First-principles data

When tetragonal NbPd3 (001) on top of cubic CaS (100) is calculated with r2SCAN+rVV10, the smallest cross-interface atomic separation is 2.56 Å and the interfacial dipole is 2.11 eV.
When cubic LuRh2 (110) on top of rhombohedral LaSb5O12 (10-14) is calculated with r2SCAN+rVV10, the smallest cross-interface atomic separation is 2.01 Å.
When face-centered cubic Pt (111) on top of monoclinic HfS3 (001) is calculated with r2SCAN+rVV10, the smallest cross-interface atomic separation is 2.29 Å and the interfacial dipole is 0.813 eV.
We ran r2SCAN+rVV10 on Fm-3m Ag(111) on Pca21 ZrO2(210) and found that its smallest cross-interface atomic separation is 2.38 Å and its interfacial dipole is 0.468 eV.
When tetragonal Ni3P (101) on top of orthorhombic ScAlO3 (110) is calculated with r2SCAN+rVV10, the smallest cross-interface atomic separation is 1.64 Å and the interfacial dipole is 1.40 eV.
We ran r2SCAN+rVV10 on 3C-Ag (110) on top of tetragonal InGaAs2 (100) [zincblende (110)] and found that its smallest cross-interface atomic separation is 2.57 Å and its interfacial dipole is -0.449 eV.
We ran r2SCAN+rVV10 on Im-3m Nb(110) on I4mm BaSrTi2O6(100) [perovskite (110)] and found that its smallest cross-interface atomic separation is 2.17 Å and its interfacial dipole is 0.981 eV.
When face-centered cubic Pb (111) on top of trigonal CaZn2P2 (0001) is calculated with r2SCAN+rVV10, the smallest cross-interface atomic separation is 2.89 Å and the interfacial dipole is -0.252 eV.
We ran r2SCAN+rVV10 on TaN (11-20) [P-6m2] on top of polar orthorhombic ZrO2 (210) and found that its smallest cross-interface atomic separation is 1.96 Å and its interfacial dipole is 1.52 eV.
We ran r2SCAN+rVV10 on monoclinic TaSb2 (20-1) on top of B1 MgO (100) and found that its smallest cross-interface atomic separation is 3.21 Å and its interfacial dipole is 0.513 eV.
When 3C-Ag (111) on top of trigonal SrMg2Bi2 (0001) is calculated with r2SCAN+rVV10, the smallest cross-interface atomic separation is 2.74 Å and the interfacial dipole is 1.34 eV.
We ran r2SCAN+rVV10 on R-3m PdCoO2(0001) on P-4m2 InGaAs2(100) [zincblende (110)], fit 4 and found that its smallest cross-interface atomic separation is 2.29 Å and its interfacial dipole is -0.0313 eV.